Calculated properties

[r²SCAN with HSE06 band edges] MgTe2O5 in Pbcn, O vacancy, site 8d at 0.19 0.21 0.18 (remark: further charges may be stable): FWHM at 300 K of the luminescence from electron capture by a centre of charge +2 = 0.68 eV